Simulation summary

O vacancy plus 2 H near the a-HfO2/a-SiO2 heterointerface, model 2, a-HfO2 side of interface 1, d = 0.3 Å
functional: r2SCAN meta-GGA
remark: one site in one model; a metastable level in HSE06; the passivant doesn't stay bonded at the defect; includes a wider rearrangement of the stack; an unsure charge correction; the same calculation in HSE06 missed its lab check
thermodynamic transition level ε(+4/+3) relative to the valence band maximum of amorphous HfO2: 3.60 eV